Simulation summary

- monoclinic HfO2 (P21/c), Lu on Hf's site next to interstitial Li, in its lowest form at each charge: DD-r²SCAN (remark: not checked against measurements) (+1/0) defect level above the top of the valence band 0.74 eV, rate of change with pressure of ET − EV for the (+1/0) level -4 meV/GPa, pressure coefficient of EC − ε(+1/0) 11 meV/GPa